Within DFT-r2SCAN, the (001) CuAl3P2Te2 surface (space group P-4m2) is found to have a valence band maximum below the vacuum level of 5.31 eV.